Calculated properties

Crystal, Symmetry, Case, Method, Result
2H-SiC, P6_3mc, "neutral C vacancy defect (Vac_C), 36-atom cell, Si-rich growth conditions", PET-OMAD-S (machine-learned potential), E_form 3.00 eV
ordered Sn0.25Si0.25Ge0.5, Cm, -, GFN1-xTB (tight binding), elastic-constant Debye temperature TD 286.4 K